Simulation summary

crystal	space group	system	method	remark	result
orthorhombic AlPd3Sr2Si4	C222	platinum dopant on a palladium site (Pt(Pd)) (5-fold site), 1 in 9	PBEsol	-	substitutional energy -0.60 eV
orthorhombic PdRhHf4	Cmmm	-	HISS	-	calculated energy gap 0.00 eV
Cu2SnSSe2	Cmc21	(110) surface, 17.6 Å film	optPBE-vdW	-	E_vac − E_VBM 5.21 eV
(11-20)-oriented trigonal Sn6CuAu2Ni3 surface	P-31m	3.5 Å film	HSE06	-	calculated energy gap 0.00 eV
tetragonal SnCo2Mn	P4/mmm	neutral tin-on-manganese antisite defect (Sn(Mn)), 32-atom cell	PBEsol	-	electronic density of states near the Fermi level (within about 0.4 eV) 0.511 states/eV per atom; spin polarization near E_F 23.41 %; total magnetic moment per cell 36.98 Bohr magnetons; maximum spin magnetic moment on a single atom 3.199 Bohr magnetons
Ag3RhPt5	Fmm2	-	r2SCAN	-	mass per unit volume 16.50 g/cm3; average distance from each atom to its closest neighbor 2.758 Å; cell parameter a 4.002 Å; lattice constant b 11.76 Å; unit-cell parameter c 11.99 Å; average distance from Rh to its 12 nearest neighbors 2.792 Å
tetragonal La4Ca2As3N2	I4/mmm	neutral lanthanum-site vacancy (V(La)), 33-atom cell	HISS	-	electronic density of states near the Fermi level (within about 0.4 eV) 0.008 states/eV per atom
(100)-oriented tetragonal InLaOSe2 surface	P4/nmm	8.2 Å film	HSEsol	-	electron affinity 2.94 eV
MgPdGa	P-62m	-	PBEsol	without LO-TO splitting	highest Γ-point phonon frequency 270 cm⁻¹
(010)-oriented monoclinic ordered AlP0.25As0.25Sb0.5 surface	Cm	8.3 Å film	r2SCAN	-	E_vac − E_VBM 5.41 eV
Hf7Nb12Mo2W7C21	R3	far pair	HSE06	doubtful: it includes the strain energy of another functional's geometry	pair interaction energy (negative = attractive) 1.014 eV
Ge3Zr2TiO9	P3	Sn substituting for Ge (site 2 of 3), 1 in 9	r2SCAN+rVV10	-	substitutional energy -0.50 eV
Mg3IrAu2	P4/mmm	-	PET-OMat-S (machine-learned potential)	-	minimum optical phonon frequency ω_min at the Γ point (imaginary modes negative) 55.67 cm⁻¹
tetragonal AgBSe2	I-42d	-	PBEsol	doubtful: the cell is unstable against strain in DFT	C11 125.7 GPa; C12 75.12 GPa; C13 71.70 GPa; C33 90.26 GPa; C44 -21.23 GPa
MAX-phase GaTa2C	-	-	rev-vdW-DF2	-	electronic density of states near the Fermi level (within about 0.4 eV) 0.360 states/eV per atom
VPd2Cu	P4/mmm	-	SevenNet-0 (machine-learned potential)	-	V/N 14.0 A^3/atom